Calculations on a Zn atom (bonded to 3 O at 1.91 to 1.93 Å) in amorphous indium-zinc oxide (1:2 In:Zn) (non-defective cell, melt-quench realization 4) with LAK on r2SCAN geometries (remark: such values missed their lab check; a learned potential made the glass) yield a nuclear quadrupole coupling constant C_Q of ⁶⁷Zn of 47.3 MHz.

With r2SCAN meta-GGA, we obtain for a Zn atom (bonded to 4 O; 2.24 Å from the defect) at an O vacancy (charge +2; the missing O was bonded to 1 In and 3 Zn; nearest metals Zn at 2.2 Å, In at 2.3 Å, Zn at 2.3 Å, Zn at 2.9 Å and Zn at 3.7 Å) in amorphous multicomponent oxide with In, Ga and Zn cations in a mole ratio of 5:1:6 (remark: such values missed their lab check; a learned potential made the glass; includes a lasting rearrangement of the glass) a nuclear quadrupole coupling constant C_Q of ⁶⁷Zn of -7.8 MHz and an EFG asymmetry parameter η of 0.17.

Calculations on a Zn atom (bonded to 4 O; 3.74 Å from the defect) at an O vacancy holding two H (charge +2; as one H on metal and a hydroxyl; the missing O was bonded to 1 Ga and 3 Zn; nearest metals Ga at 1.7 Å, Zn at 2.1 Å, Zn at 2.3 Å, Zn at 2.9 Å and Ga at 3.4 Å) in amorphous gallium-zinc oxide (1:2 Ga:Zn) with r2SCAN meta-GGA (remark: such values missed their lab check; a learned potential made the glass) yield a nuclear quadrupole coupling constant C_Q of ⁶⁷Zn of -17.2 MHz and an EFG asymmetry parameter η of 0.69.

Calculations on a Zn atom (bonded to 4 O; to 3 O without the defect; 3.78 Å from the defect) at an O vacancy with one H 2.5 Å away (charge -1; as H on metal; the missing O was bonded to 1 Ga and 3 Zn; the metals nearest to the vacant site are Ga at 1.6 Å, Zn at 1.6 Å, Zn at 1.7 Å, Zn at 2.5 Å and Ga at 3.2 Å) in amorphous gallium-zinc oxide (1:5 Ga:Zn) with HSE06 on r2SCAN geometries (remark: such values missed their lab check; a learned potential made the glass; metals trap two of the electrons, and in HSE06 such forms are almost never as stable as charge +1) yield a nuclear quadrupole coupling constant C_Q of ⁶⁷Zn of 42.0 MHz.

With r2SCAN meta-GGA, we obtain for a Zn atom (bonded to 4 O and 1 H; to 5 O without the defect; 2.02 Å from the defect) at an O vacancy with one H 3.7 Å away (charge +1; as H on metal; the missing O was bonded to 3 In and 2 Zn; the metals nearest to the vacant site are Zn at 2.2 Å, In at 2.2 Å, In at 2.3 Å, In at 2.5 Å and Zn at 2.5 Å) in amorphous multicomponent oxide with In, Ga and Zn cations in a mole ratio of 2:1:3 (remark: such values missed their lab check; a learned potential made the glass) a nuclear quadrupole coupling constant C_Q of ⁶⁷Zn of -27.4 MHz and an EFG asymmetry parameter η of 0.33.

With HSE06 on r2SCAN geometries, we obtain for a Zn atom (bonded to 4 O; 3.91 Å from the defect) at interstitial H (charge +1; as a hydroxyl; nearest metals Ga at 2.4 Å, Zn at 2.6 Å, Ga at 3.2 Å, Zn at 3.4 Å and Zn at 3.6 Å) in amorphous gallium-zinc oxide (1:1 Ga:Zn) (remark: such values missed their lab check; a learned potential made the glass; includes a lasting rearrangement of the glass) a nuclear quadrupole coupling constant C_Q of ⁶⁷Zn of -21.1 MHz.

With LAK on r2SCAN geometries, we obtain for a Zn atom (bonded to 4 O; 2.52 Å from the defect) at interstitial H (charge -1; as a hydroxyl; nearest metals Zn at 2.4 Å, Zn at 2.4 Å, Zn at 2.5 Å, Zn at 2.8 Å and In at 2.9 Å) in amorphous multicomponent oxide with In, Ga and Zn cations in a mole ratio of 1:1:2 (remark: such values missed their lab check; a learned potential made the glass; it may ionize in a larger cell; metals trap two of the electrons, and in HSE06 such forms are almost never as stable as charge +1; includes a lasting rearrangement of the glass; the sign means little, as η is near 1) a nuclear quadrupole coupling constant C_Q of ⁶⁷Zn of -18.1 MHz.

With LAK on r2SCAN geometries, we obtain for a Zn atom (bonded to 5 O; 3.12 Å from the defect) at interstitial H (charge -1; as a hydroxyl; nearest metals Ga at 2.4 Å, Zn at 2.7 Å, Ga at 2.7 Å, Ga at 3.0 Å and Zn at 3.1 Å) in amorphous gallium-zinc oxide (2:1 Ga:Zn) (remark: such values missed their lab check; a learned potential made the glass; metals trap two of the electrons) a nuclear quadrupole coupling constant C_Q of ⁶⁷Zn of 15.4 MHz.

Calculations on a Zn atom (bonded to 4 O; to 5 O without the defect; 3.64 Å from the defect) at interstitial H (charge -1; as H on metal; nearest metals Ga at 1.8 Å, In at 1.9 Å, Ga at 2.6 Å, In at 2.8 Å and Zn at 3.5 Å) in amorphous InGaZnO4 (cooled at 3 K/ps) with r2SCAN meta-GGA (remark: such values missed their lab check; a learned potential made the glass; usually not the lowest form at this charge; includes a lasting rearrangement of the glass) yield a nuclear quadrupole coupling constant C_Q of ⁶⁷Zn of -28.3 MHz and an EFG asymmetry parameter η of 0.21.

Calculations on a Zn atom (bonded to 4 O; 3.73 Å from the defect) at interstitial H (charge -1; as H on metal; nearest metals Zn at 1.6 Å, Zn at 1.6 Å, In at 2.9 Å, In at 2.9 Å and In at 3.2 Å) in amorphous indium-zinc oxide (1:1 In:Zn) with r2SCAN meta-GGA (remark: such values missed their lab check; a learned potential made the glass; usually not the lowest form at this charge; includes a lasting rearrangement of the glass) yield a nuclear quadrupole coupling constant C_Q of ⁶⁷Zn of 11.0 MHz and an EFG asymmetry parameter η of 0.64.

Calculations on a Zn atom (bonded to 3 O; to 4 O without the defect; 3.04 Å from the defect) at interstitial H (charge -1; as a hydroxyl; nearest metals Zn at 2.4 Å, Zn at 2.9 Å, In at 2.9 Å, Zn at 2.9 Å and In at 3.0 Å) in amorphous In-Zn oxide (In:Zn = 1:3) with r2SCAN meta-GGA (remark: such values missed their lab check; a learned potential made the glass; it may ionize in a larger cell; metals trap two of the electrons, and in HSE06 such forms are almost never as stable as charge +1; includes a lasting rearrangement of the glass) yield a nuclear quadrupole coupling constant C_Q of ⁶⁷Zn of 52.3 MHz and an EFG asymmetry parameter η of 0.24.

Calculations on a Zn atom (bonded to 4 O at 1.91 to 2.01 Å) in amorphous multicomponent oxide with In, Ga and Zn cations in a mole ratio of 1:3:6 (non-defective cell, melt-quench realization 8) with r2SCAN with semicore states (remark: such values missed their lab check; a learned potential made the glass; the sign means little, as η is near 1) yield a nuclear quadrupole coupling constant C_Q of ⁶⁷Zn of -21.5 MHz.